DFT results

According to DFT (r2SCAN), Mg3Cd3Se2Te4 in P3m1 (-1% biaxial strain in the (0001) plane) has a lattice parameter along the a axis of 4.447 Å, a length of lattice vector c of 22.15 Å, a mass density of 4.721 g cm⁻³, a mean NN distance of 2.707 Å, a minimum distance from Te to its nearest neighbors of 2.762 Å and a maximum distance from Te to its first-shell neighbors of 2.830 Å. According to PET-OMat-S (machine-learned potential), Ga5AlPSb5 in P3m1 has a heat of formation of -0.14 eV/atom. At the DFT (r2SCAN) level, In2Al2NSb3 in Amm2 (remark: without LO-TO splitting) shows a highest phonon wavenumber at q = 0 (without LO–TO splitting) of 925 cm⁻¹. At the TM level, ZrAuGe2 in P4/mmm shows an average Fermi velocity of 6.162 10⁵ m/s. At the DFT (PBEsol) level, GaAlS2Se in Cm shows a bulk modulus K of 33 GPa. At the TM level, CuAl4InO8 in R3m (cell parameters taken from CuAl4GaO8) shows a calculated direct band gap of 0.681 eV. At the DFT (PBEsol) level, ZrIrAl in P63/mmc shows a volume per atom of 17.0 Å^3/atom. According to hybrid DFT (HSE06), BaMgAu2Al2 in P-3m1 has a DOS near E_F (about ±0.2 eV) of 0.359 states/eV per atom.